formula  space group  theory  result
tetragonal yttrium iridium selenide Y5IrSe4  I4/mmm, no. 139  r2SCAN meta-GGA  ρλ figure of merit along the worst transport axis 104 ×10⁻¹⁶ Ω m²
Na2Mn3Cl8  R-3m  r2SCAN+U  shear modulus μ 10.7 GPa; modulus of elasticity in tension 28.3 GPa; Poisson's ratio (μ) 0.32; ρ 2.61 g cm⁻³; incompressibility K 26.9 GPa; universal anisotropy index (5G_V/GR + KV/KR − 6) 1.3
trigonal rubidium gadolinium yttrium selenide Rb2GdYSe4  P-3m1, no. 164  r2SCAN+rVV10  electron effective mass in the ab plane 0.59 m_0; electron mass parallel to the c-axis 0.86 m_0
PtIrO4  P2/m  r2SCAN meta-GGA  log-log slope of magnetic moment versus volume 1.50; incompressibility K 239 GPa
trigonal lead yttrium iodide PbY2I2  P-3m1, no. 164  r2SCAN+rVV10 shifted to the HSE06 gap  refractive index n (λ → ∞) 3.40; optical permittivity ε_opt 11.6; index of refraction n for 589 nm light 2.35; long-wavelength birefringence 0.752; birefringence at 589 nm 1.805; optical absorption edge at 1 μm⁻¹ (direct transitions only) 0.92 eV
orthorhombic tin sulfide Sn3S  Pmm2, no. 25  r2SCAN+rVV10  ρλ figure of merit along the worst transport axis 17.1 ×10⁻¹⁶ Ω m²
orthorhombic tantalum nickel phosphide Ta2NiP  Amm2, no. 38  r2SCAN meta-GGA  plasma energy ħω_p 3.66 eV; Fermi velocity vF (rms) 4.29 ×10⁵ m/s; resistivity–mean free path product (ρλ) 16.6 ×10⁻¹⁶ Ω m²; ħω_p,min 3.17 eV; maximum plasma frequency 4.20 eV; resistivity × MFP along the best axis 12.9 ×10⁻¹⁶ Ω m²
BaCa2MoO6  R-3  r2SCAN meta-GGA  unsigned quadrupole coupling constant (QCC) of Ca 3.74 MHz; frequency of the uppermost Ca NQR line 0.801 MHz; EFG tensor eigenvalue Vzz for Mo 3.49 ×10²¹ V/m²; (Vxx − Vyy)/Vzz at the Mo site 0.00; unsigned quadrupole coupling constant (QCC) of Mo 1.86 MHz; frequency of the uppermost Mo NQR line 0.557 MHz
ZrTiAl  Cmcm  r2SCAN meta-GGA  atomic volume 18.6 A^3/atom
tetragonal intermetallic TiPdCu  I4mm, no. 107  r2SCAN meta-GGA  Ti 3d partial density of states at the Fermi level per eV per Ti atom 0.98; Pd 4d partial density of states at the Fermi level per eV per Pd atom 0.15; Cu 3d partial density of states at the Fermi level per eV per Cu atom 0.062
triclinic BaSrYNbO6  P-1, no. 2  r2SCAN meta-GGA  formation energy per atom -3.38 eV atom⁻¹
monoclinic intermetallic Pt5Ga  C2/m, no. 12  r2SCAN meta-GGA  bulk modulus B0 247 GPa
InCl  Cmcm  HSE06 hybrid DFT  calculated direct band gap 1.57 eV; calculated band gap with SOC 1.42 eV
LiAlCr4S8  F-43m  r2SCAN shifted to the HSE06 gap  refractive index n (λ → ∞) 2.66; optical permittivity ε_opt 7.05; index of refraction n for 589 nm light 2.89; optical absorption edge at 1 μm⁻¹ (direct transitions only) 2.86 eV; calculated absorption threshold measured from the band-gap energy 0.28 eV; optical absorption edge at 10 μm⁻¹ (direct transitions only) 3.03 eV
LaTiGe3  P63/mmc  r2SCAN meta-GGA  lightness in the CIE L*a*b* color space 77; a* coordinate in CIELAB color space 0.00; CIELAB b* -4; colour coordinate C* (CIELAB) 4
triclinic C36H20N10O10Pb2  P-1, no. 2  r2SCAN+rVV10 shifted to the HSE06 gap  refractive index at 589 nm at 22° to the c axis 1.63; refractive index at 589 nm in a direction 40° from the b axis 2.16; principal refractive index at 589 nm (54° from a) 2.18